| Crystal | Symmetry | System | Theory | Remark | Transition level above valence band (-1/-2) [eV] | Transition level below conduction band (-1/-2) [eV] |
|---|---|---|---|---|---|---|
| alpha-quartz SiO2 | P3221 | Mg on Si's site next to Sn on Si's site, net spin 1 μB at charge -1 and 0 μB at charge -2, in a metastable form at charge -2 | r²SCAN | this method missed its lab check | 2.60 | 4.00 |